Simulation summary

formula & system & functional & remark & ΔE_vac relative to the adsorbate-free surface [eV] \\
\hline
amorphous SiO2 with 4.1 OH per nm² & adsorbed product of the step O-H* + SiH2(NHtBu)2 → O-SiH2(NHtBu)* + tBuNH2, coverage 0.69 per nm² & r²SCAN on r²SCAN+rVV10 geometries & one small patch, and a learned potential made the glass; the surface is metastable, as it has a lower form; the product may have lower forms & -0.05 \\